Simulation summary

At the r2SCAN level, Ir2Cr in Cm shows an E_f of -0.07 eV atom⁻¹.
At the AM05 level, WMoZrN3 in Imm2 (constrained to the ZrMoCrN3 lattice) shows an average DOS within approximately ±0.2 eV of the Fermi level of 0.475 states/eV per atom.
According to r2SCAN, La6C2InSb in Fm-3m has an incompressibility of 64 GPa.
According to MACE-MPA-0 (machine-learned potential), Sc2Ca2O5 in C2/m has a lowest Γ-point phonon frequency excluding acoustic modes (imaginary reported as negative) of 141.8 1/cm.